First-principles data

formula & space group & case & method & density of states within about 0.2 eV of the Fermi energy [states/eV per atom] & energy difference ΔE with respect to the unstrained lattice [meV/atom] & mean in-plane stress σ$_∥$ (positive = tensile) [GPa] \\
\hline
orthorhombic Si$_3$CSn$_2$ & Imm2, no. 44 & +0.75% biaxial strain in the (100) plane & HSE06 & 0.070 & 1.410 & 1.396 \\